Compound & Space group & Case & Method & Remark & Result \\
\hline
AgPt$_{3}$Au$_{2}$ & #5 & +1.6% biaxial strain in the (001) plane & optB86b-vdW & - & density of states within about 0.2 eV of the Fermi level 0.728 states/eV per atom \\
ordered MgS$_{0.25}$Te$_{0.75}$ & #115 & - & PET-MAD-S 1.6 (machine-learned potential) & without LO-TO splitting & highest zone-center phonon 329 cm⁻¹ \\
half-Heusler TaFeSb & F-43m & -0.5% biaxial strain in the (001) plane & PBEsol & - & hole mass (harmonic mean over directions) 0.944 m_e; energy relative to the unstrained cell 1.121 meV/atom; mean in-plane stress, positive in tension -2.039 GPa \\
SrSc$_{2}$B$_{2}$O$_{7}$ & #155 & - & HSE06 & - & computed smallest direct gap 6.113 eV \\
Sc$_{2}$Cd$_{3}$SnO$_{8}$ & #8 & +2% uniaxial strain along [001] & revTPSS & - & electron effective mass 0.29 electron masses \\
Sc$_{2}$LuAlO$_{6}$ & #146 & - & MACE-MPA-0 (machine-learned potential) & - & formation energy -3.5 eV per atom \\
TiRu & #221 & at 3 GPa & PBEsol & - & density 8.869 g/cm³; mean distance to the nearest neighbour 2.626 Å; mean distance from the Ti site to its 14 nearest neighbours 2.800 Å \\
Ti$_{7}$NbC$_{4}$ & #160 & +2.4% biaxial strain in the (10-10) plane, other dimensions held & PBE & - & density of states within about 0.4 eV of the Fermi level 0.571 states/eV per atom; energy relative to the unstrained cell 14.55 meV/atom; mean in-plane stress, positive in tension 7.260 GPa \\
MnPd & #12 & at 12 GPa & PBEsol & - & longest distance from Pd to its first shell of neighbours 2.803 Å; change in volume -6.674 % \\
InGaSSe & P-6m2 & - & rVV10 & - & volume 26 Å³ per atom \\
In$_{2}$AlN$_{2}$As & #156 & - & PBEsol & - & lowest optical phonon at the zone centre (negative if imaginary) 24.81 cm⁻¹ \\
BiTiO$_{3}$ & #221 & at 6 GPa & LDA & - & density of states within about 0.2 eV of the Fermi level 0.433 states/eV per atom \\
MoReSe4 & Cm & on the lattice of MoReTe4 & optB88-vdW & doubtful: it relaxed to a cell whose proportions differ from the given one's by over 8% & density of states within about 0.2 eV of the Fermi level 0.435 states/eV per atom \\
PbSb2O6-type SrSb2O6 & P-31m & - & PBEsol & - & static dielectric constant 9 \\
MoSeTe & - & 2D form, +2.4% uniaxial strain in its plane, at right angles to a shortest lattice vector, other dimensions held & HSE06@PBE & - & ionization energy 5.1 eV \\
Rb$_{2}$CuCoF$_{6}$ & #12 & - & PBE+U & - & magnetic moment 0.4 μB per atom \\